Computed values

initially clean Cu(111) with 18.2 S atoms added per nm², recoil ejection of S from the surface, single trajectory, topmost S bonded to 3 Cu atoms of the slab and given 5.235 eV of kinetic energy along the outward normal, 0.66 nm² supercell, T = 0 K; r²SCAN molecular dynamics; spin moment inside the atomic spheres of the sulfur at 9.6 fs 0.00 Bohr magnetons; spin moment inside the atomic spheres of the sulfur at 21.47 fs 0.47 Bohr magnetons; spin moment inside the atomic spheres of the sulfur at 37.21 fs 0.73 Bohr magnetons; spin moment inside the atomic spheres of the sulfur at 54.62 fs 0.89 Bohr magnetons; spin moment inside the atomic spheres of the sulfur at 84.21 fs 1.02 Bohr magnetons; spin moment inside the atomic spheres of the sulfur at 122.43 fs 1.07 Bohr magnetons